Q: What does r2SCAN give for MnCaF4 [No. 140] (-1.2% biaxial strain in the (001) plane)?
A: The magnetic moment per atom is 0.83 μB per atom.

Task: estimate the r2SCAN0 result for MnS [Cmc21].
Answer: magnetic moment per atom 0.00 μB per atom

Q: What does PBE+U give for K4Cu3FeF12 [Amm2]?
A: The magnetic moment per atom is 0.20 μB per atom.

Task: estimate the PBEsol result for CoRh [No. 187] (+0.5% biaxial strain in the (11-20) plane).
Answer: magnetic moment per atom 1.20 μB per atom

Task: estimate the PBE result for Ni6Fe5Mn [No. 123] (-2% biaxial strain in the (001) plane).
Answer: magnetic moment per atom 1.45 μB per atom

Q: What does optB88-vdW give for AlSnCoRu [No. 99]?
A: The magnetic moment per atom is 0.09 μB per atom.

Q: What does PBE give for InNbErC [No. 186]?
A: The magnetic moment per atom is 0.68 μB per atom.

Q: What does WC give for HfTi2VO8 [Imm2]?
A: The magnetic moment per atom is 0.08 μB per atom.

Task: estimate the PBE result for SbFeCTe [No. 31].
Answer: magnetic moment per atom 0.00 μB per atom

Task: estimate the PBEsol result for NbVAs2Cl2 [No. 10] (+3% biaxial strain in the (010) plane, other dimensions held).
Answer: magnetic moment per atom 0.00 μB per atom

Task: estimate the HSE06 result for FeSi [No. 216].
Answer: magnetic moment per atom 1.22 μB per atom
When FeSi (phase not stated) is measured, the saturation moment per atom is 0.1 μB (5 K, disordered alloy, per Fe atom, magnetisation measurements).

Q: What does PBE give for Bi2Co2BaO [No. 123] (-0.75% biaxial strain in the (001) plane)?
A: The magnetic moment per atom is 0.57 μB per atom.

Task: estimate the LDA+U result for VTiO4 [No. 7] (+1.5% uniaxial strain along [001], other dimensions held).
Answer: magnetic moment per atom 0.17 μB per atom

Task: estimate the PBE result for Cd2Ni3Si3As6 [No. 217].
Answer: magnetic moment per atom 0.00 μB per atom

Q: What does PBEsol give for Ti2Ta3C3Sn2 [P3m1]?
A: The magnetic moment per atom is 0.09 μB per atom.

Q: What does PBEsol give for CuTi [Pm-3m] (on the lattice of CuZr) (remark: doubtful)?
A: The magnetic moment per atom is 0.47 μB per atom.

Task: estimate the r2SCAN result for CrAgAs2O7 [No. 5].
Answer: magnetic moment per atom 0.27 μB per atom

Q: What does PBEsol give for Ni2PtFe [No. 166]?
A: The magnetic moment per atom is 1.06 μB per atom.

Task: estimate the PBE+U result for Ag10CoPb3O12 [C2].
Answer: magnetic moment per atom 0.15 μB per atom

Q: What does LDA+U give for MnBaF4 [No. 36] (spins ferromagnetic)?
A: The magnetic moment per atom is 0.83 μB per atom.

Q: What does PW91 give for Ta2NbMoCo8 [P3m1] (+2.4% biaxial strain in the (0001) plane)?
A: The magnetic moment per atom is 0.48 μB per atom.

Task: estimate the PBE+U result for RbInMn2F10 [Pmma].
Answer: magnetic moment per atom 0.57 μB per atom

Q: What does LDA give for AlCuRbN2 [No. 115]?
A: The magnetic moment per atom is 0.04 μB per atom.

Q: What does PBEsol give for a two-dimensional structure of TiMnCl6 (+1.2% biaxial strain in its plane)?
A: The magnetic moment per atom is 0.62 μB per atom.